Computed values

HSE06 run on BaRh₂Mg₃ in P6/mmm finished: C33 = 104.2 GPa, C44 = 37.45 GPa, Hill-averaged Poisson ratio = 0.317, isotropic aggregate V_P = 4.249 km/s, transverse acoustic velocity v_T in polycrystalline form = 2.198 km/s, Debye temperature from elastic constants = 261.5 K